compound & symmetry & method & bulk modulus [GPa] \\
\hline
cubic GdAuSn & F-43m, no. 216 & PBEsol & 87 \\